First-principles data

the reaction Ru(C2H5)Cp(CO)2* → Ru(CH3CH)Cp(CO)2* + H* on Ru(0001) precovered with 5.0 C2H5 per nm², 1.59 nm² cell by harmonic transition-state theory on rev-vdW-DF2 (remark: this method missed its lab check on clean surfaces' barriers; the layer rearranges into a higher form than its reference, and a lower one may exist; the search may have missed a lower arrangement of the layer; any barrier to entering the layer is left out; may be too fast, as any rise to the separated fragments isn't counted) → log10 of the reactive uptake coefficient at 300 °C, excluding site blocking by the layer -2.3
reaction Ti(C6H6)2* → Ti(cyclo[CCHCHCHCHCH])(C6H6)* + H* on Si-terminated C54-TiSi2(111) precovered with 8.8 Cl per nm², 1.82 nm² cell by harmonic transition-state theory on r2SCAN+rVV10//rev-vdW-DF2 (remark: the same calculation in rev-vdW-DF2 missed its lab check on clean surfaces' barriers; the layer has a lower arrangement that the search missed; the barrier may be far too high, as the path may not begin at the reactant's lowest pose; the surface itself rearranges; the layer rearranges into a higher form than its reference, and a lower one may exist; may include a further rebuilding of the surface; any barrier to entering the layer is left out; only an estimate, as no saddle converged; may be too fast, as any rise to the separated fragments isn't counted) → log10 of the reactive uptake coefficient at 300 °C, excluding site blocking by the layer -0.4
(CH3)3CN ligand loss, Mo((CH3)3CN)2(N(CH3)2)2* → Mo((CH3)3CN)(N(CH3)2)2* + (CH3)3CN*, on the (321) surface of molybdenum carrying 9.0 preadsorbed NH per nm², 1.67 nm² cell by harmonic transition-state theory on RPBE//rev-vdW-DF2 (remark: the barrier may be far too high, as the path may not begin at the reactant's lowest pose; the layer rearranges into a higher form than its reference, and a lower one may exist; the search may have missed a lower arrangement of the layer; DFT didn't follow the whole path; may be too fast, as any rise to the separated fragments isn't counted) → log10 of the reactive uptake coefficient at 300 °C, excluding site blocking by the layer -46.4
Ir–acac bond scission in Ir(acac)(CO)2* yielding Ir(CO)2* + acac* on Ir(211) precovered by 7.7 O per nm², 1.82 nm² cell, acac: acetylacetonate by harmonic transition-state theory on r2SCAN+rVV10//rev-vdW-DF2 (remark: the same calculation in rev-vdW-DF2 missed its lab check on clean surfaces' barriers; may be too fast, as any rise to the separated fragments isn't counted) → log10 of the reactive uptake coefficient at 300 °C, excluding site blocking by the layer 0.0
reaction Rh(EtCp)(cod)* → Rh(cyclo[C(CHCH3)CHCHCHCH])(cod)* + H* on Rh(111) precovered with 5.7 CO per nm², 1.57 nm² cell, cod: 1,5-cyclooctadiene by harmonic transition-state theory on RPBE//rev-vdW-DF2 (remark: any barrier to entering the layer is left out; may be too fast, as any rise to the separated fragments isn't counted) → log10 of the reactive uptake coefficient at 300 °C, excluding site blocking by the layer -9.5
the reaction SiH2Cl2* → SiHCl2* + H* on Si-terminated Mo3Si(110) precovered with 3.0 CO per nm², 1.35 nm² cell by harmonic transition-state theory on rev-vdW-DF2 (remark: this method missed its lab check on clean surfaces' barriers) → log10 of the reactive uptake coefficient at 300 °C, excluding site blocking by the layer 0.0